HSE03 predicts that the P_S defect (site 5 of 5) in Sn₄S₅Se₃ (P1) (on 1 of 10 sublattice sites) (remark: doubtful: the step to a band edge, which was taken from another method's bands, may not hold here) has a computed energy gap between occupied and unoccupied states of 0.000 eV.

LDA predicts that the neutral Zn_Se defect (next to 1 Mg and 3 Zn) in Cd₃MgZn₂S₄Se₂ (P3m1) (36 atoms per supercell) has a computed energy gap between occupied and unoccupied states of 0.000 eV.

LDA gives Ga₄P₂AsSb (Amm2) a computed energy gap between occupied and unoccupied states of 0.085 eV.

HSE06@PBE predicts that the neutral V_Se defect in beta-gallium selenide (P6₃/mmc) (32 atoms per supercell) has a computed energy gap between occupied and unoccupied states of 0.701 eV.

PBEsol gives C substituting for N (next to 2 Al and 4 Sc) in YSc2AlN4 (Pmmm) (1 in 16) a computed energy gap between occupied and unoccupied states of 0.000 eV.

PBE+D3(BJ) predicts that Al substituting for Cd (site 2 of 2) in CdHgSe2 (P3m1) (1 in 8) has a computed energy gap between occupied and unoccupied states of 0.000 eV.

PBE0 predicts that N substituting for O (site 3 of 6) in TaVO5 (Pmm2) (10% N) (remark: doubtful: the step to a band edge, which was taken from another method's bands, may not hold here) has a computed energy gap between occupied and unoccupied states of 0.000 eV.

PBEsol predicts that BAlAs₂ (P3m1) has a computed energy gap between occupied and unoccupied states of 0.130 eV.

LDA predicts that the Sn_Sb defect in AsSbSe₃ (Pnma) (on 1 of 8 sublattice sites) has a computed energy gap between occupied and unoccupied states of 0.000 eV.

PBEsol predicts that the Co_Ru defect (next to 6 Ge, 6 Ru and 1 Si) in Ru₄Ge₃Si (R3) (on 1 of 16 sublattice sites) has a computed energy gap between occupied and unoccupied states of 0.000 eV.

PBEsol predicts that the As_Se defect (site 2 of 2) in Cu₂In₂SSe₃ (C2) (x_As = 8.33%) has a computed energy gap between occupied and unoccupied states of 0.000 eV.

HSEsol predicts that the neutral As_P defect (site 2 of 3) in Nb₆AsP₅ (C2) (36 atoms per supercell) has a computed energy gap between occupied and unoccupied states of 0.197 eV.

PBEsol gives Zn substituting for Ga (site 2 of 2) in Ga3AlN2P2 (Cmm2) (16.7% Zn) a computed energy gap between occupied and unoccupied states of 0.000 eV.

GFN1-xTB (tight binding) gives the neutral Ge_Si defect (next to 4 Si) in GeSi₃ (P4̄m2) (32 atoms per supercell) a computed energy gap between occupied and unoccupied states of 0.162 eV.

r2SCAN+rVV10 predicts that HfZrS2TeSe (Pm) has a computed energy gap between occupied and unoccupied states of 0.000 eV.

PBEsol predicts that the As_Te defect in hessite (silver telluride) (on 1 of 8 sublattice sites) has a computed energy gap between occupied and unoccupied states of 0.000 eV.